Simulation summary

* GaAs(110) clean surface, reaction TiCl4 → TiCl3* + Cl* (dissociative adsorption), 1.35 nm² cell: r²SCAN+rVV10 Ti-As internuclear distance across the new bond in the optimized product structure 2.46 angstrom, Cl-Ga internuclear distance across the new bond in the optimized product structure 2.19 angstrom